Simulation summary

## rhombohedral Ni3Au2Al2 in R-3m
r²SCAN results
N(E_F) including spin-orbit coupling: 0.50 per eV per atom

## monoclinic La4As2TeSe in P2/m
r²SCAN+rVV10 results
electronic density of states at the Fermi level N(E_F): 0.41 per eV per atom

## tetragonal ScMgCu4In2 in P4/mmm
r²SCAN results
real part of the relative permittivity at 633 nm: -6.8
ε_2 at 633 nm: 24

## triclinic Li4CrRhO6 in P1
r²SCAN+U results
magnetic moment: 0.00 μ_B/atom